DFT results

DFT-PBEsol run on ordered AlP0.4As0.2Sb0.4 in Imm2, #44 finished: calculated largest spacing between adjacent energy levels near the Fermi level = 0.628 eV, calculated highest occupied to lowest unoccupied eigenvalue gap = 0.628 eV
MACE-MPA-0 (machine-learned potential) run on Mo2InGaO8 in C2 finished: average volume per atom = 11.9 Å3/atom